orthorhombic Mg2Ir3Zn3 [No. 38] was studied in r2SCAN, where its volume equals 14.9 Å³/atom.
cubic TiTaMoRh [No. 216] was studied in r2SCAN+SOC, where its volume equals 15.6 Å³/atom.
orthorhombic Cd4ZnSSe4 [No. 44] was studied in r2SCAN, where its volume equals 26.9 Å³/atom.
Within PBEsol, monoclinic TaNb6Ru7 [No. 12] is found to have a volume of 15.5 Å³/atom.
Within PBEsol, Ba2CaZn11 [Immm] is found to have a volume of 21.0 Å³/atom.
orthorhombic MgPt4Ni2Pd2 [No. 44] was studied in r2SCAN (remark: doubtful), where its volume equals 14.3 Å³/atom.
Within PBEsol, rhombohedral CdZn3S4 [No. 160] is found to have a volume of 20.5 Å³/atom.
monoclinic CuAg2O [No. 12] was studied in r2SCAN, where its volume equals 13.7 Å³/atom.
Within r2SCAN+rVV10, Hf3Ti2S5Se5 [Cm] is found to have a volume of 22.8 Å³/atom.
Within PBEsol, cubic In4Sn4BiSb3 [No. 215] is found to have a volume of 31.5 Å³/atom.
Pd4CuNiIn6 [I4/mmm] was studied in r2SCAN, where its volume equals 16.9 Å³/atom.
KBr3 [R-3m] was studied in PET-MAD-S 1.6+D3(BJ) (machine-learned potential), where its volume equals 44.7 Å³/atom.